Simulation summary

r2SCAN gives the (001) surface of rutile HfO2 [P42/mnm] (8.0 Å film) an average nearest-neighbor distance ⟨d_NN⟩ of 1.989 Å, a distance between the top and bottom atomic planes of the slab of 6.363 Å and a shortest interatomic distance of 1.938 Å.